| crystal | space group | system | method | remark | ballistic conductance normalised to width [G₀/nm] | ballistic Landauer conductance per cross-sectional area G/A [×10¹⁵ S/m²] | ballistic conductance per unit area relative to bulk | conductivity relative to bulk at the same constant relaxation time |
|---|---|---|---|---|---|---|---|---|
| AuAl2 (purple gold) | Fm-3m | freestanding 1.49 nm (110) film, 7 atomic layers thick, [1-10] transport direction, T = 300 K | PBEsol + non-self-consistent spin-orbit coupling on rescaled r2SCAN geometries | not checked against measurements | 11.4 | 0.596 | 0.896 | 0.703 |